Simulation summary

According to DFT-LDA, the (010) facet of FeCoNi (No. 44) (7.0 Å thin film) has a mean nearest-neighbour distance of 2.394 Å, an extent of the slab's atomic coordinates along the surface normal of 5.163 Å and a minimum interatomic distance of 2.384 Å.
At the GGA-PBE level, the (110) facet of zinc-blende indium(III) nitride (3.6 Å thin film) shows a mean nearest-neighbour distance of 2.071 Å, an extent of the slab's atomic coordinates along the surface normal of 1.823 Å and a minimum interatomic distance of 2.071 Å.
According to GGA-PBEsol, the (010) facet of Ti₉Se₂ (No. 55) (23.0 Å thin film) has a mean nearest-neighbour distance of 2.625 Å, an extent of the slab's atomic coordinates along the surface normal of 21.48 Å and a minimum interatomic distance of 2.566 Å.
At the GGA-PBE level, the (110) facet of HfNbC₂ (No. 123) (6.9 Å thin film) shows a mean nearest-neighbour distance of 2.222 Å, an extent of the slab's atomic coordinates along the surface normal of 4.595 Å and a minimum interatomic distance of 2.104 Å.
According to GGA-PBE, the (010) facet of TiVO₄ (No. 65) (9.9 Å thin film) has a mean nearest-neighbour distance of 1.891 Å, an extent of the slab's atomic coordinates along the surface normal of 8.945 Å and a minimum interatomic distance of 1.794 Å.
According to GGA-PBE, the (100) facet of WTiO₄ (No. 119) (7.9 Å thin film) has a mean nearest-neighbour distance of 1.902 Å, an extent of the slab's atomic coordinates along the surface normal of 6.864 Å and a minimum interatomic distance of 1.794 Å.
According to GGA-PBEsol, the (110) facet of Mn₂CoPd (No. 123) (6.2 Å thin film) has a mean nearest-neighbour distance of 2.463 Å, an extent of the slab's atomic coordinates along the surface normal of 4.166 Å and a minimum interatomic distance of 2.326 Å.
At the DFT-LDA level, a slab cut parallel to the (001) plane of gadolinium antimonide (t ≈ 9 Å, outermost Gd atoms replaced with Lu) shows a mean nearest-neighbour distance of 2.978 Å, a vertical height h between the lowest and highest atoms of 6.225 Å and a nearest-neighbour distance from a substitution site to the rest of the slab of 2.892 Å.
According to r²SCAN, the (100) surface of marcasite-type FeSe2 (Pnnm) (11.8 Å film) has a mean nearest-neighbour distance of 2.318 Å, an extent of the slab's atomic coordinates along the surface normal of 11.54 Å and a minimum interatomic distance of 2.244 Å.
At the GGA-PBEsol level, the (11-20) surface of wurtzite HgSe (P63mc) (4.3 Å film) shows a mean nearest-neighbour distance of 2.552 Å, an extent of the slab's atomic coordinates along the surface normal of 2.595 Å and a minimum interatomic distance of 2.552 Å.
According to GGA-PBE, the (110) facet of CsCl-type ScCu (9.2 Å thin film) has a mean nearest-neighbour distance of 2.681 Å, an extent of the slab's atomic coordinates along the surface normal of 7.007 Å and a minimum interatomic distance of 2.670 Å.
At the GGA-PBEsol level, the (10-10) surface of PdNi (R-3m) (3.8 Å film) shows a mean nearest-neighbour distance of 2.453 Å, an extent of the slab's atomic coordinates along the surface normal of 2.789 Å and a minimum interatomic distance of 2.335 Å.
According to GGA-PBEsol, the (112̄0) facet of In₃P₂As (No. 156) (4.2 Å thin film) has a mean nearest-neighbour distance of 2.506 Å, an extent of the slab's atomic coordinates along the surface normal of 2.832 Å and a minimum interatomic distance of 2.484 Å.
At the GGA-PBE level, the (112̄0) facet of AuCrO₂ (No. 166) (9.1 Å thin film) shows a mean nearest-neighbour distance of 1.985 Å, an extent of the slab's atomic coordinates along the surface normal of 7.489 Å and a minimum interatomic distance of 1.899 Å.
At the GGA-PBEsol level, the (110) facet of rutile germanium oxide (12.5 Å thin film) shows a mean nearest-neighbour distance of 1.848 Å, an extent of the slab's atomic coordinates along the surface normal of 12.00 Å and a minimum interatomic distance of 1.800 Å.
According to GGA-PBEsol, the (010) facet of ordered HgS₀.₅Se₀.₅ (No. 8) (4.3 Å thin film) has a mean nearest-neighbour distance of 2.478 Å, an extent of the slab's atomic coordinates along the surface normal of 2.911 Å and a minimum interatomic distance of 2.434 Å.
At the GGA-PBE level, the (001) surface of MnP-type WP (Pnma) (6.3 Å film) shows a mean nearest-neighbour distance of 2.458 Å, an extent of the slab's atomic coordinates along the surface normal of 5.306 Å and a minimum interatomic distance of 2.449 Å.
At the GGA-PBEsol level, the (100) surface of In2O3 (Pbcn) (4.0 Å film) shows a mean nearest-neighbour distance of 2.104 Å, an extent of the slab's atomic coordinates along the surface normal of 2.513 Å and a minimum interatomic distance of 2.098 Å.
According to GGA-PBEsol, the (110) facet of rhenium ditelluride (No. 205) (6.9 Å thin film) has a mean nearest-neighbour distance of 2.593 Å, an extent of the slab's atomic coordinates along the surface normal of 6.617 Å and a minimum interatomic distance of 2.531 Å.
At the GGA-PBE level, the (101̄0) facet of Ga₃Al₃As₂PSb₃ (No. 157) (18.8 Å thin film) shows a mean nearest-neighbour distance of 2.496 Å, an extent of the slab's atomic coordinates along the surface normal of 17.66 Å and a minimum interatomic distance of 2.402 Å.
According to GGA-PBEsol, the (100) facet of nickel monosilicide (No. 59) (8.9 Å thin film) has a mean nearest-neighbour distance of 2.304 Å, an extent of the slab's atomic coordinates along the surface normal of 7.365 Å and a minimum interatomic distance of 2.248 Å.
According to GGA-PBEsol, the (010) facet of Sc₂GaN₃ (No. 71) (8.9 Å thin film) has a mean nearest-neighbour distance of 2.150 Å, an extent of the slab's atomic coordinates along the surface normal of 6.734 Å and a minimum interatomic distance of 2.122 Å.
According to GGA-PBE, the (010) surface of Zr2NiP (P21/m) (7.3 Å film) has a mean nearest-neighbour distance of 2.456 Å, an extent of the slab's atomic coordinates along the surface normal of 5.607 Å and a minimum interatomic distance of 2.300 Å.
At the GGA-PBEsol level, the (010) facet of silicon dioxide (No. 33) (10.6 Å thin film) shows a mean nearest-neighbour distance of 1.597 Å, an extent of the slab's atomic coordinates along the surface normal of 9.552 Å and a minimum interatomic distance of 1.525 Å.
At the GGA-PBE level, the (112̄0) facet of PbSnSe₂ (No. 166) (4.3 Å thin film) shows a mean nearest-neighbour distance of 2.791 Å, an extent of the slab's atomic coordinates along the surface normal of 2.014 Å and a minimum interatomic distance of 2.765 Å.
According to r²SCAN, the (110) facet of chalcopyrite cadmium germanium arsenide (No. 122) (6.3 Å thin film) has a mean nearest-neighbour distance of 2.454 Å, an extent of the slab's atomic coordinates along the surface normal of 5.060 Å and a minimum interatomic distance of 2.325 Å.
According to PBE+D3(BJ), a free-standing 2D crystal of LuNbSe₆ (No. 6) (layer count 1) has a mean nearest-neighbour distance of 2.584 Å, a vertical height h between the lowest and highest atoms of 6.725 Å, an a-axis length of 3.560 Å and a b-axis lattice constant of 5.263 Å.
At the GGA-PBEsol level, the (110) facet of IrPtCoAl₃ (No. 99) (4.1 Å thin film) shows a mean nearest-neighbour distance of 2.443 Å, an extent of the slab's atomic coordinates along the surface normal of 2.441 Å and a minimum interatomic distance of 2.329 Å.
According to GGA-PBE, the (010) facet of AgCuS₂ (No. 14) (9.5 Å thin film) has a mean nearest-neighbour distance of 2.292 Å, an extent of the slab's atomic coordinates along the surface normal of 7.692 Å and a minimum interatomic distance of 2.183 Å.
According to GGA-PBEsol, the (001) facet of rutile stannic oxide (8.0 Å thin film) has a mean nearest-neighbour distance of 2.006 Å, an extent of the slab's atomic coordinates along the surface normal of 6.646 Å and a minimum interatomic distance of 1.965 Å.
According to r²SCAN, the (11-20) surface of V2CSi (R-3m) (8.6 Å film) has a mean nearest-neighbour distance of 2.118 Å, an extent of the slab's atomic coordinates along the surface normal of 7.377 Å and a minimum interatomic distance of 1.954 Å.
According to GGA-PBE, the (001) facet of fcc technetium (7.7 Å thin film) has a mean nearest-neighbour distance of 2.636 Å, an extent of the slab's atomic coordinates along the surface normal of 5.587 Å and a minimum interatomic distance of 2.636 Å.